With MACE-MPA-0 (machine-learned potential), we obtain for a neutral N interstitial in YHf2Zr3N6 (P-1) (36-atom cell, from the pure elements) an E<sub>f</sub> of 2.5 eV. Calculations on a neutral In<sub>Sb</sub> center (site 1 of 2) in tetragonal In<sub>4</sub>GaAs<sub>2</sub>Sb<sub>3</sub> (I-4m2) (30-atom cell, from the pure elements) with r2SCAN+SOC (remark: doubtful: it includes the strain energy of another functional's geometry) yield an E<sub>f</sub> of 1.4 eV. Calculations on a neutral B interstitial in Zr2PdGe2 (P4/mbm) (30-atom cell, from the pure elements) with BEEF-vdW (remark: doubtful: it includes the strain energy of another functional's geometry) yield an E<sub>f</sub> of 0.1 eV. With hybrid DFT (HSE06), we obtain for a neutral Vac<sub>In</sub> center (site 2 of 6) in trigonal In<sub>6</sub>N<sub>5</sub>As (P3m1) (36-atom cell, from the pure elements) (remark: doubtful: it includes the strain energy of another functional's geometry) an E<sub>f</sub> of 0.0 eV. With DFT (r2SCAN), we obtain for a neutral Y vacancy in Y2Sc4Ge3O2 (I4/mmm) (33-atom cell, from the pure elements) an E<sub>f</sub> of 3.3 eV. Calculations on a neutral Se-on-Pt antisite (next to 6 Se) in Sn2Pt2SSe7 (P1) (36-atom cell, from the pure elements) with vdW-DF2 (remark: doubtful: it includes the strain energy of another functional's geometry) yield an E<sub>f</sub> of 1.9 eV. Calculations on a neutral Ru<sub>Pt</sub> center in tetragonal Sc<sub>3</sub>RuPt<sub>2</sub> (P4/mmm) (24-atom cell, from the pure elements) with DFT (r2SCAN) (remark: doubtful) yield an E<sub>f</sub> of 1.2 eV. Calculations on a neutral Pd-on-Au antisite (site 3 of 7) in PdAu14In (Amm2) (32-atom cell, from the pure elements) with DFT (PBEsol) yield an E<sub>f</sub> of -0.3 eV. With rVV10, we obtain for a neutral Ti<sub>i</sub> center in monoclinic TiBr<sub>2</sub> (C2/m) (36-atom cell, Ti-rich) (remark: doubtful) an E<sub>f</sub> of 2.3 eV. Calculations on a neutral Sc<sub>Tl</sub> center (site 2 of 2) in rhombohedral ScTl<sub>2</sub>InBr<sub>6</sub> (R3) (30-atom cell, from the pure elements) with DFT (r2SCAN) (remark: doubtful: the run may have ended in a false, metastable or unconverged electronic or spin state) yield an E<sub>f</sub> of -0.1 eV. Calculations on a neutral Vac<sub>Sc</sub> center (6-fold site) in tetragonal Sc<sub>5</sub>CSe<sub>4</sub> (I4/m) (30-atom cell, from the pure elements) with PET-MAD-S 1.6 (machine-learned potential) yield an E<sub>f</sub> of 2.1 eV. Calculations on a neutral Vac<sub>Y</sub> center in rhombohedral Sr<sub>3</sub>MgY<sub>3</sub>S<sub>8</sub> (R-3m) (30-atom cell, from the pure elements) with hybrid DFT (HSE06) (remark: doubtful: it includes the strain energy of another functional's geometry) yield an E<sub>f</sub> of 5.6 eV.